When the band of the rock of CH2 bonded to C and Ru (mixed with the wag of CH2 bonded to C and Ru; one mode per cell) at the reacting site after the step O-H* + Ru(EtCp)(dmpd) → O-Ru(dmpd)* + EtCpH (dmpd = 2,4-dimethylpentadienyl) on (101) surface of α-cristobalite SiO<sub>2</sub> with 4.9 Q³ silanols/nm² (cell area 1.6 nm²) is calculated with r²SCAN+rVV10 (remark: such values missed their lab check in r2SCAN+rVV10; the product may have lower forms), the harmonic frequency is 1022 cm⁻¹.
We ran optB88-vdW//rev-vdW-DF2 on the reaction AlH3(N(CH3)3)* → AlH3* + N(CH3)3* on Al-terminated RuAl(100) precovered with 2.5 acac per nm² (1.61 nm² cell, acac: acetylacetonate) (remark: the same calculation in rev-vdW-DF2 missed its lab check on clean surfaces' barriers; the barrier may be too high, as the path starts above the reactants' lowest state; the clean surface's cell may differ in width) and found that its TS energy shift, covered minus clean surface, gas-referenced is 0.44 eV.
We ran r²SCAN molecular dynamics on the recoil ejection of HfF(OH) from the surface of amorphous HfO2 with 6.7 OH per nm², then modified (added HF: 1.7 per nm²) (surface-normal impulse toward the vacuum on all of HfF(OH), linked to the slab by 4 Hf–O bonds, its Hf located 2.06 Å below the uppermost atom, 1.19 nm² cell at 0 K) (remark: not checked against measurements; may be off, as the trajectory didn't conserve energy well; may be lower, as a weaker kick's trajectory was cut short; a learned potential made the glass; the threshold for a recoil of one of its atoms alone could be quite different) and found that its recoil ejection threshold for Hf leaving as HfF(OH)<sub>3</sub> is 10.4 eV.
When Zr on Ga's site next to interstitial H in beta-Ga2O3 (C2/m) (charge 0, on the Ga site with 6 O at 1.94 to 2.07 Å, atom: O with 2 Ga at 1.86 Å and 1 Zr at 2.07 Å, 2.1 Å from the defect) is calculated with r2SCAN meta-GGA, the net Bader charge on O in the ground state is -1.31 e and the shift in the QTAIM atomic charge of O from its value in the defect-free crystal is -0.01 e.
When Be on Si's site in diamond cubic Si (Fd-3m) (charge -1, spin 1/2, about Cs symmetry, nucleus: Be with 4 Si at 2.20 to 2.33 Å, part of the defect, 2.33 Å from the atom with the most spin) is calculated with DD-PBE0 on HSE06 geometries (remark: probably depends on the cell's size), the ⁹Be isotropic hyperfine interaction constant a is -1.62 MHz, the axial component b of the beryllium-9 hyperfine tensor (A∥ = A<sub>iso</sub> + 2b) is -1.36 MHz, the ⁹Be quadrupole coupling constant is 0.59 MHz and the Voronoi atomic spin population ρ is 0.093 electrons.
We ran binary-encounter-Bethe (BEB) theory on Hartree-Fock orbitals with an ωB97M-V threshold on gaseous TaH2F (name: fluorodihydridotantalum) (remark: not checked against measurements) and found that its ionization rate constant K<sub>iz</sub> for Maxwellian electrons at T<sub>e</sub> = 2 eV is 3.3e-16 m³/s and its ionization rate constant K<sub>iz</sub> for Maxwellian electrons at T<sub>e</sub> = 3 eV is 2.2e-15 m³/s.
We ran r2SCAN meta-GGA on interstitial H in zinc-blende GaP (F-43m) (charge +1, C3v symmetry, atom: the defect's H, with 1 P and 1 Ga as neighbours) and found that its largest wavenumber from the one-atom partial Hessian (rest of the lattice frozen) is 2354 cm⁻¹, its Einstein wavenumber along the intermediate principal axis (all other atoms fixed) is 356 cm⁻¹ and its single-atom vibrational frequency in the softest direction with all other atoms frozen is 354 cm⁻¹.
When TiCl4 adsorbed on Al-terminated Al3Ti(110) precovered with 3.6 CH3CH(CH2)CH3 per nm² (1.4 nm² cell) is calculated with optB88-vdW//rev-vdW-DF2 (remark: the same calculation in rev-vdW-DF2 missed its lab check on clean surfaces; it binds differently on the clean surface), the adsorption energy relative to that on the clean surface (positive = destabilized) is 1.55 eV.
We ran binary-encounter-Bethe (BEB) theory on Hartree-Fock orbitals with an ωB97M-V threshold on gaseous ZnEtCl (name: chloro(ethyl)zinc) (remark: this method missed its lab check) and found that its maximum total electron ionization cross section σ<sub>max</sub> is 11.3 Å².
We ran HSE06 + transition-state theory with a kT/h prefactor on V_O near the HfO<sub>2</sub>/Ge(001) interface (1.2 Å into the amorphous HfO2 from interface 1, the upper (001) face of Ge against HfO2, total charge +1, reaction: H in the O vacancy → the vacancy + H on a nearby anion) (remark: one path at one site in one model; the products have a lower arrangement; not checked against measurements) and found that its base-10 logarithm of the reverse rate constant (s⁻¹) including zero-point energy at 125 °C is 8.4 and its base-10 logarithm of the reverse rate constant (s⁻¹) including zero-point energy at 400 °C is 10.5.
We ran r2SCAN meta-GGA on a Ga atom (bonded to 4 O; 3.57 Å from the defect) (the lower in shift of 2 such) at an O vacancy (charge 0; the missing O was bonded to 2 In and 1 Zn; nearest metals In at 1.7 Å, In at 1.9 Å, Zn at 2.0 Å, Zn at 2.9 Å and Ga at 3.6 Å) in amorphous In-Ga-Zn-O (In:Ga:Zn = 2:1:2) (remark: not checked against measurements; a learned potential made the glass; with the core hole its sign may differ) and found that its Ga 1s XPS binding energy shift (initial-state approximation) referenced to the mean of all Ga sites in the defect-free film is 0.21 eV and its initial-state chemical shift of the Ga 1s XPS binding energy from the same atom's defect-free value is 0.04 eV.
We ran HSE06 hybrid DFT on the Hf-La pair (Hf<sub>Al</sub>–La<sub>Al</sub>) in α-Al<sub>2</sub>O<sub>3</sub> (R-3c, rhombohedral) (most stable geometry for each charge state) (remark: its two charges lie on unlike sites or axes; not checked against measurements) and found that its (-/0) charge transition level above the VBM is 7.39 eV, its pressure coefficient of ε(0/-1) − E<sub>V</sub> is 21 meV/GPa and its pressure coefficient of E<sub>C</sub> − ε(0/-1) is 31 meV/GPa.